Simulation summary

| Formula | Case | Functional | Remark | Result |
|---|---|---|---|---|
| bare Mo(110) surface | reaction C5H14NSi* → CH2* + C4H12NSi* at a full inhibitor layer of (dimethylamino)trimethylsilane (bound by SiMe3(NMe2) → SiC5H14N* + ½ H2; 2.0 per nm²), 1.54 nm² of surface per supercell | transition-state theory on optB88-vdW//r²SCAN+rVV10 | r2SCAN+rVV10 missed its lab check on layers' densities and losses; the products may lie far above their lowest places; with estimated vibrations | log10(k_rev/s⁻¹) at 250 °C 8.4 |
| bare W(110) surface | reaction [C5H7O2]* + WF6 → F* + [C5H7O2]WF5* at a full inhibitor layer of acetylacetone (enol) (bound by Hacac → C5H7O2* + ½ H2; 2.7 per nm²), 1.48 nm² periodic slab, gas held at 10 Pa | transition-state theory on rev-vdW-DF2//r²SCAN+rVV10 | not checked against measurements; with estimated vibrations | log10(k_rev/s⁻¹) at 400 °C 4.6 |
| bare a-HfO2 | reaction HfCp(NMe2)3 → Hf(C5H5)(NMe2)2* + NMe2* (HfCp(NMe2)3 = (cyclopentadienyl)tris(dimethylamido)hafnium), 1.19 nm² periodic slab, gas held at 10 Pa | transition-state theory on r²SCAN+rVV10 | this method missed its lab check on sticking probabilities; one patch of a glass that a learned potential made | log10(k_rev/s⁻¹) at 250 °C -0.2; decadic logarithm of the reaction probability per incident molecule at 250 °C 0.0 |
| (0001) surface of wurtzite CoO bearing 5.7 bridging OH groups per square nanometre, representing cobalt native oxide | reaction MoO2Cl2 → MoO2Cl* + Cl* at a full inhibitor layer of aniline (bound by aniline + OH* → C6H6N* + H2O; 3.6 per nm²), less one molecule per cell,, 1.40 nm² periodic slab, gas held at 10 Pa | transition-state theory on HSE06-D3(BJ)//r²SCAN+rVV10 | not checked against measurements; from a constrained structure, not a true saddle; other bonds change too; the constraint may raise the top; with estimated vibrations | log10(k_rev/s⁻¹) at 400 °C 4.9 |
| bare Cu(111) surface | reaction HfCpCl3 → Hf(C5H5)Cl2* + Cl* (HfCpCl3 = trichloro(cyclopentadienyl)hafnium) at a full inhibitor layer of acetic acid (bound by AcOH → C2H3O2* + ½ H2; 6.7 per nm²), less one molecule per cell,, 1.48 nm² periodic slab, gas held at 10 Pa | transition-state theory on r²SCAN+rVV10 | not checked against measurements; from a constrained structure, not a true saddle; the inhibitors move aside, over an unknown barrier; the top may be a constrained point on the way into the layer; with estimated vibrations | log10(k_rev/s⁻¹) at 250 °C 12.8; log10 of the site-normalized forward reaction rate in s⁻¹ at 250 °C, treating the reaction as irreversible 4.1 |
| bare Ru(0001) surface | reaction Cu(hfac)2 → Cu(hfac)* + hfac* (Cu(hfac)2 = bis(hexafluoroacetylacetonato)copper) at a full inhibitor layer of aniline (bound by aniline → C6H6N* + ½ H2; 1.9 per nm²), 1.57 nm² periodic slab, gas held at 10 Pa | transition-state theory on r²SCAN+rVV10 | not checked against measurements; from a constrained structure, not a true saddle; with estimated vibrations | log10(k_rev/s⁻¹) at 250 °C 6.6; decadic logarithm of the reaction probability per incident molecule at 250 °C 0.0 |
| bare Ir(111) surface | reaction RuCp2 → C10H9Ru* + H* (by C-H scission; RuCp2 = bis(cyclopentadienyl)ruthenium), 1.02 nm² periodic slab, gas held at 10 Pa | transition-state theory on r²SCAN+rVV10 | this method missed its lab check on sticking probabilities; a higher saddle may lie on the way | log10(k_rev/s⁻¹) at 250 °C 0.9; decadic logarithm of the reaction probability per incident molecule at 250 °C 0.0 |
| pristine TiN(100) | reaction TiI4 → TiI3* + I* at a full inhibitor layer of aniline (bound by aniline → C6H6N* + ½ H2; 4.5 per nm²), less one molecule per cell,, 1.78 nm² periodic slab, gas held at 10 Pa | transition-state theory on rev-vdW-DF2//r²SCAN+rVV10 | not checked against measurements; from a constrained structure, not a true saddle; the top may be a constrained point on the way into the layer; with estimated vibrations | log10(k_rev/s⁻¹) at 400 °C 5.2 |